At the DFT-PBEsol level, KLaTi2O6 [P4/mmm] (remark: without LO-TO splitting) shows a highest optical phonon frequency at Γ of 736 cm⁻¹.
According to HSEsol, an atomically thin sheet of HfZrSeS3O2 has a calculated band gap of 2.25 eV.
According to DFT (LDA), WMoCSi [Pmm2] ((100)-plane biaxial strain: +1%) has a volume of 12.6 Å^3/atom.
At the HSE06@PBE level, Y2O3 [Pbcn] (on the lattice of In2O3) shows a calculated band gap of 6.35 eV. In the lab, unstrained Y2O3 (cubic, Ia-3) shows a band gap of 5.6 eV.